crystal & space group & case & theory & remark & result \\
\hline
intermetallic Zr$_6$AgIn & Pm$\bar{3}$ & neutral vacancy on the Ag sublattice (V$_\text{Ag}$), 32-atom cell, from the pure elements & DFT (PBEsol) & - & E$_{form}$ 3.14 eV \\
BaBrI & P$\bar{6}$2m & - & DFT (r2SCAN) & - & hole eff. mass (directional harmonic avg.) 0.915 m₀; Hill shear modulus 13.80 GPa; Young's modulus E in the Hill approximation 35.55 GPa; second-order elastic constant C$_{11}$ 45.73 GPa; second-order elastic constant C$_{12}$ 18.58 GPa; second-order elastic constant C$_{13}$ 20.87 GPa \\
Au6In2Sn & C2/m & - & PET-OMat-S (machine-learned potential) & without LO-TO splitting & highest phonon wavenumber at q = 0 (without LO–TO splitting) 135 cm⁻¹ \\
X2 phase YSO & - & substitutional Pb on the Y site (Pb$_\text{Y}$) (6-fold site), 1 in 8 & DFT (PBEsol) & - & net spin magnetization integrated over the cell 0.998 μ_B; largest atomic spin magnetic moment 0.261 μ_B \\
gold silver sulfide (AuAg$_2$S$_2$) & I4/mmm & substitutional N on the S site (N$_\text{S}$), 1 in 10 & r2SCAN-L & - & density of states within about 0.4 eV of the Fermi energy 0.270 states/eV per atom \\
cobalt nickel vanadium selenide (CoNiV$_4$Se$_8$) & P$\bar{1}$ & - & BEEF-vdW & doubtful: the average over energy may be far from the value at the Fermi level itself, and can even change the other way & density of states within about 0.4 eV of the Fermi energy 0.788 states/eV per atom \\
intermetallic Ti$_3$Co$_2$Cu & P$\bar{3}$m1 & (10$\bar{1}$0)-oriented surface, 14.5 Å film & DFT (r2SCAN) & doubtful & E$_{vac}$ − E$_F$ 3.60 eV \\
intermetallic LaFeAl$_4$ & Pmma & (001)-oriented surface, 20.7 Å film & DFT (PBEsol) & - & calculated VBM–CBM gap 0.00 eV \\
ZrSi$_2$O$_6$ & C2/c & (001)-oriented surface, 5.1 Å film & hybrid DFT (HSE06) & - & electron affinity (EA) 2.97 eV \\
Ba4Ca5 & I4/mmm & La substituting for Ba, 1 in 12 & r2SCAN+SOC & doubtful: it includes the strain energy of another functional's geometry & substitutional energy 0.49 eV \\
BaPtBiO6 & P312 & neutral Cu interstitial, 27-atom cell, from the pure elements & r2SCAN+D3(BJ)-ATM & - & E$_{form}$ -2.37 eV \\
Cd5Se4Te & I-4 & (100) surface, 19.5 Å film & hybrid DFT (HSE06) & - & IP 6.05 eV \\
In8Te2Se3S3 & Cm & - & HSE06+D3(BJ) & - & calculated direct band gap 1.150 eV; hole eff. mass (directional harmonic avg.) 0.290 m₀ \\
Mg2Cd2S3Se & P3m1 & In substituting for Cd (next to 1 S and 3 Se), 1 in 8 & DFT (LDA) & doubtful & net spin magnetization integrated over the cell 0.000 μ_B; largest atomic spin magnetic moment 0.000 μ_B \\
aluminum antimonide & - & substitutional W on the Al site (W$_\text{Al}$), 1 in 27 & r2SCAN+D3(BJ) & doubtful: it includes the strain energy of another functional's geometry & substitutional energy 4.36 eV \\
intermetallic NiCuAl & Cmcm & (001)-oriented surface, 7.6 Å film & DFT (r2SCAN) & - & E$_{vac}$ − E$_F$ 4.78 eV \\
intermetallic Ti$_2$Pt & I4/mmm & neutral interstitial O (O$_\text{i}$), 27-atom cell, from the pure elements & hybrid DFT (HSE06) & doubtful: it includes the strain energy of another functional's geometry & E$_{form}$ -4.24 eV \\
scandium indium nitride (Sc$_6$In$_2$N) & Fm$\bar{3}$m & (111)-oriented surface, 20.6 Å film & DFT (r2SCAN) & - & density of states within about 0.2 eV of the Fermi energy 1.014 states/eV per atom \\
Cu$_2$SnS$_2$Se & Cmc2$_1$ & (110)-oriented surface, 11.6 Å film & PET-OMat-S (machine-learned potential) & - & surface formation energy 0.37 J m⁻² \\
ordered LaP$_{0.5}$As$_{0.5}$ & P4/mmm & - & PET-OMat-S (machine-learned potential) & - & K$_0$ 68 GPa \\
HfZrN2 & P-6m2 & neutral Zr vacancy, 48-atom cell & DFT (PBEsol) & - & density of states within about 0.4 eV of the Fermi energy 0.257 states/eV per atom \\
ordered In$_{0.375}$Al$_{0.625}$P$_{0.125}$As$_{0.875}$ & Pm & neutral vacancy on the In sublattice (V$_\text{In}$) (site 2 of 3), 32-atom cell, from the pure elements & r2SCAN+D4 & doubtful & E$_{form}$ 3.88 eV \\
Sc$_8$As$_4$S$_3$ & C2/m & substitutional W on the Sc site (W$_\text{Sc}$) (next to 2 As and 3 S), 1 in 16 & MS-PBEl & doubtful: it includes the strain energy of another functional's geometry & substitutional energy 4.89 eV \\
ordered Hf$_{0.8}$Ti$_{0.2}$Zn & P4/mmm & (110)-oriented surface, 6.8 Å film & DFT (r2SCAN) & - & surface formation energy 1.95 J m⁻² \\